{"formula": "LaPd₃(100)/YNiSb(100) stack", "xc": "r2SCAN+rVV10", "minimum atom–atom distance between film and substrate [angstrom]": 2.48, "interface dipole Δ [eV]": 1.33}
{"formula": "PbSnO3/BaSn0.5Ti0.5O3 on PbSnO3(001)", "xc": "a dielectric-dependent hybrid+SOC", "valence-band offset (PbSnO₃ minus BaSn₀.₅Ti₀.₅O₃) [eV]": 0.749, "calculated energy gap of PbSnO₃ [eV]": 3.003, "calculated energy gap of BaSn₀.₅Ti₀.₅O₃ [eV]": 4.765}
{"formula": "ZrVSi on top of α-Ga₂O₃(0001)", "xc": "DFT-r2SCAN", "interfacial energy [J/m^2]": -2.96}
{"formula": "P63/mmc AlTi4N3(0001) on P-3m1 La2O3(0001)", "xc": "r2SCAN+rVV10", "remark": "this method failed a lab check: work of separation", "work of separation [J/m^2]": 2.05}
{"formula": "ZrSi₂ on top of Si(001), with Sc segregation", "xc": "DFT-r2SCAN", "interfacial energy [J/m^2]": 0.48}
{"formula": "Fm-3m CaTe(100) on Pm-3m BaSnO3(100)", "xc": "r2SCAN+rVV10 with HSE06 band edges", "valence-band offset (CaTe minus BaSnO₃) [eV]": 2.49, "conduction-band offset (CaTe minus BaSnO₃) [eV]": 1.93}
{"formula": "P63/mmc ZrNi3(0001) on P42/mnm TiO2(101)", "xc": "r2SCAN+rVV10", "minimum atom–atom distance between film and substrate [angstrom]": 1.98, "interface dipole Δ [eV]": 0.09}
{"formula": "interface between CoAl(110) and TiAl-terminated Ti₃AlC(001) (antiperovskite structure)", "xc": "r2SCAN+rVV10", "interfacial separation [angstrom]": 2.14}